First-principles data

Q: What does HISS give for an O vacancy near the interface of HfO2/SiO2 on Si(110) (0.6 Å into the amorphous SiO2 from interface 2, the first interface of SiO2 with HfO2, at a site bonded to 2 Hf + 1 Si) (remark: one site in one model; shallow levels aren't counted)?
A: The stable charge state q for EF = EV (Si) is 2 e and the stable charge q with the Fermi energy at the bottom of the Si conduction band is 0.00 e.

Q: What does TASK give for interstitial H near the interface of SiO2 on Si(001) under 1.5% biaxial tension (0.4 Å into the amorphous SiO2 from interface 1, bonded to 1 Si at charge +1, bonded to 1 H at charge -1) (remark: one site in one model; shallow levels aren't counted; includes a wider rearrangement of the stack; the defect moves or rebonds away from this site; its depth differs with its charge)?
A: The stable charge state q for EF = EV (Si) is 1 e and the stable charge q with the Fermi energy at the bottom of the Si conduction band is -1 e.

Q: What does HSE06 give for a Si vacancy near the interface of Si4O5N2 on Si(001) (3.3 Å into the Si from interface 2, at a site bonded to 4 Si) (remark: one site in one model; shallow levels aren't counted; includes a wider rearrangement of the stack; the carrier is trapped on other atoms nearby; probably a metastable form)?
A: The stable charge state q for EF = EV (Si) is 1 e and the stable charge q with the Fermi energy at the bottom of the Si conduction band is -2 e.

Q: What does HISS give for a Si vacancy with added 2 H near the interface of Si3N4 on Si(001) (3.8 Å into the Si from interface 1) (remark: one site in one model; shallow levels aren't counted)?
A: The stable charge state q for EF = EV (Si) is 2 e and the stable charge q with the Fermi energy at the bottom of the Si conduction band is -1 e.